## In2NbS2 in R3m
optB88-vdW results
net moment: 0.0 μB per atom

## CaMgCd in Imma
DFT (PBEsol) results
net moment: 0.0 μB per atom

## K2Sn2Si2O7 in P-3m1
r²SCAN+rVV10 results
net moment: 0.0 μB per atom

## CaCdTl4 in Cmmm
DFT (PBEsol) results
net moment: 0.0 μB per atom

## RuRhAs2 in P2_1/m
DFT (r2SCAN) results
net moment: 0.0 μB per atom

## Na4OI2 in I4/mmm
r²SCAN+rVV10 results
net moment: 0.0 μB per atom

## RbK2BN2 in I4/mmm
DFT (r2SCAN) results
net moment: 0.0 μB per atom

## LiTi3P4 in C2/m
DFT (r2SCAN) results
net moment: 0.0 μB per atom

## CsSnAsF6 in R3m
DFT (r2SCAN) results
net moment: 0.0 μB per atom

## WP in I4_1md
DFT (r2SCAN) results
net moment: 0.0 μB per atom

## Nb2SbH2Te3 in Pm
DFT (r2SCAN) results
net moment: 0.0 μB per atom

## Yb2Pd2In in P4/mbm
DFT (r2SCAN) results
net moment: 0.0 μB per atom

## BaAg2S2 in P-3m1
DFT (r2SCAN) results
net moment: 0.0 μB per atom

## BaCdAsF in P4/nmm
r²SCAN+rVV10 results
net moment: 0.0 μB per atom

## RbBrF6 in R-3m
DFT (r2SCAN) results
net moment: 0.0 μB per atom

## ZnAl2GeN4 in Pmn2_1
r²SCAN+rVV10 results
net moment: 0.0 μB per atom

## K2ZrP2 in Ibam
r²SCAN+rVV10 results
net moment: 0.0 μB per atom

## Li2HPO4 in Pmn2_1
DFT (PBEsol) results
net moment: 0.0 μB per atom

## matlockite-type BaBrF
r²SCAN+rVV10 results
net moment: 0.0 μB per atom

## TiIn7 in Amm2
DFT (r2SCAN) results
net moment: 0.2 μB per atom

## TcSb2 in Pnnm
DFT (r2SCAN) results
net moment: 0.3 μB per atom

## Er2MgZr in Fm-3m
DFT (r2SCAN) results
remark: 4f moments left out
net moment: 0.0 μB per atom

## Li3RhAl2 in P4/mmm
DFT (r2SCAN) results
net moment: 0.0 μB per atom

## WI5Br in C2/m
rev-vdW-DF2 results
net moment: 0.0 μB per atom

## Rb2CrSe2 in Ibam
r²SCAN+rVV10 results
net moment: 0.0 μB per atom

## AgPbMgF7 in Pnma
DFT (r2SCAN) results
net moment: 0.0 μB per atom

## α-MnSe
HSE06+D3 results
net moment: 0.0 μB per atom

## Ni2PtIn5 in R-3m
DFT (r2SCAN) results
net moment: 0.0 μB per atom

## CsRhCd4As2 in P4/mmm
DFT (r2SCAN) results
net moment: 0.0 μB per atom

## RbSbClF3 in I-42m
DFT (r2SCAN) results
net moment: 0.0 μB per atom

## Si2P4O3F2 in P-1
r²SCAN+rVV10 results
net moment: 0.0 μB per atom

## K2LiGaF6 in P4/mmm
DFT (r2SCAN) results
net moment: 0.0 μB per atom